* InGaAl6P6As2 (Cm): PET-MAD-S 1.6 (machine-learned potential) E_form -0.62 eV per atom
* InGa3N4 (P-43m): SevenNet-l3i5 (machine-learned potential) G_H 76.69 GPa, Young's modulus (Voigt–Reuss–Hill average) 198.3 GPa, mixing energy relative to InN and GaN in the F-43m structure 42.64 meV/atom, isotropic Poisson ratio (VRH) 0.293, theoretical Vickers hardness (H_v, empirical model) 11.58 GPa, polycrystalline P-wave velocity 6.509 km/s
* 4H-tin(IV) sulfide (P6_3mc, no. 186), two-dimensional crystal, thickness 1 layer: PBEsol+D3(BJ) ionization potential (IP) 6.83 eV; vs experiment: SnS2 (P-3m1): ionisation energy = 6.44 eV (single crystal, 300 K, slight surface contamination, possible band bending, XPS)
* SnPbO2(11-20) surface (R3m, no. 160), 7.6 Å thin film: GGA-PBE conduction band minimum below the vacuum level 3.22 eV
* Al3GaSb4 (Amm2, no. 38): optB88-vdW (remark: doubtful: it includes the strain energy of another functional's geometry) E_form -0.25 eV per atom
* CoPtAl2 (P4/mmm), (110) surface, 8.5 Å film: SevenNet-0 (machine-learned potential) specific surface energy 1.39 J/m^2
* PbBaS2 (R-3m, no. 166): SevenNet-0 (machine-learned potential) E_form -1.34 eV per atom
* Ba6SnSiO10 (I-42m): r2SCAN meta-GGA (remark: doubtful: the cell and its end members may not have kept one structure) mixing energy relative to Ba3SiO5 and Ba3SnO5 in the I4/mcm structure 19.71 meV/atom